Simulation summary

compound  symmetry  method  result
ScInZnSe₃  Cmcm, no. 63  GGA-PBEsol  hole mass (harmonic mean over directions) 1.224 m_e; shear modulus (Hill average) 15.64 GPa; Young's modulus (Hill average) 40.63 GPa; longitudinal speed of sound in a polycrystal 3.155 km/s; transverse speed of sound in a polycrystal 1.691 km/s
Cs₂ZnO₂  I4/mmm, no. 139  GGA-PBEsol  hole mass (harmonic mean over directions) 1.816 m_e; shear modulus (Hill average) 8.63 GPa; Young's modulus (Hill average) 23.29 GPa; elastic constant C11 31.64 GPa; elastic constant C12 16.91 GPa